{"formula": "GaAlSb2", "sg": "P-4m2", "case": "interstitial C, an ordered alloy", "xc": "DD-RSH-CAM", "nearest-neighbour distance d_NN of C (neighbour: Al), charge +1 [Å]": 1.94, "nearest-neighbour distance d_NN of C (neighbour: Al), charge 0 [Å]": 1.93, "nearest-neighbour distance d_NN of C (neighbour: Ga), charge -1 [Å]": 2.00, "nearest-neighbour distance d_NN of C (neighbour: Ga), charge -2 [Å]": 1.97}